Calculated properties

Within HSE06 with independent particles, at long wavelengths, the cesium lithium chromium oxide CsLiCrO4 in F-43m is found to have a long-wave birefringence by independent particles on HSE06's bands of 0.000 and a long-wave refractive index by independent particles on HSE06's bands of 1.76. Within isotropic Eliashberg theory in r²SCAN, the zirconium nitride Zr4N3 in C2/m is found to have a superconducting temperature by isotropic Eliashberg theory of 1.1 K. Within strained cells' levels (r²SCAN, without spin-orbit coupling), Sb2Se3 in Pnma is found to have a holes' deformation potential of 2.9 eV. Within r²SCAN with the coupling to phonons, the nickel ruthenium silicide Ni3RuSi2 in Pmc21 is found to have a Sommerfeld coefficient γ in r2SCAN, with any correction for spin-orbit coupling of 6.33 mJ/(mol K²). Within r2SCAN, Ca3PbSe4 in R-3m is found to have a formation energy of -1.90 eV/atom. Within isotropic Eliashberg theory in r²SCAN, BaZn in Pnma is found to have a superconducting temperature by isotropic Eliashberg theory of 2.2 K. Within r2SCAN, the (01-12) surface of lithium terbium phosphide Li3TbP2 in P-3m1 is found to have a surface energy of 0.85 J/m2. Within HSE06, MnAs2O6 in P-31m is found to have a free path beyond which half of the heat is carried at 300 K by the Boltzmann equation in HSE06 of 32.6 nm and a share of the heat-carrying phonons' scattering that is by four-phonon collisions at 300 K by the Boltzmann equation in HSE06 of 7.6 %. Within r²SCAN+rVV10, the silver beryllium tin selenide Ag2BeSnSe4 in I-4 is found to have a volume of 24.1 Å³/atom. the Y-Ni-Al compound Y2Ni2Al in Immm was studied in r²SCAN, Reuss's bound at 300 K, where its Reuss bulk modulus at 300 K by r2SCAN equals 90.8 GPa. Within a model fitted to full electron-phonon transport (PBEsol, on bands fitted to HSE06's), delafossite CuAlO2 in R-3m is found to have a best power factor with electrons, as a mean over directions, by a model fitted to full matrix elements of 11 μW/(cm K²). Within r²SCAN+rVV10, Al4Sb3As in I-42m is found to have a volume of 27.4 Å³/atom.